Simulation summary

silver aluminum sulfide (No. 156), shear strain of +1.12% between the [0001] and [112̄0] directions by DSH -> calculated Eg^dir 3.072 eV [observed: unstrained AgAlS2 (chalcopyrite, I-42d): band gap 3.13 eV]